According to r²SCAN and HSE06, Gd3BiO7 (P-1) has a static permittivity of 18.1.